Simulation summary

A surface O atom (bonded to 3 Hf, and to Sn of the adsorbate; 0.5 Å below the adsorbate-free surface's top heavy atom) beside the adsorbed product of the step Sn(NMe2)4 → Sn(NMe2)3* + NMe2* on clean monoclinic HfO₂(1̄11) slab (adsorption density 0.76 nm⁻²) was studied in HSE06 ΔSCF on r²SCAN+rVV10 geometries (remark: its lab check passed, but had no case like this; the product may have lower forms), where its BE(O 1s) relative to E_vac of the surface prior to adsorption (single-line experimental calibration) equals 535.39 eV and its oxygen 1s core-electron binding energy shift (ΔCEBE) from the same level in the substrate equals -0.10 eV.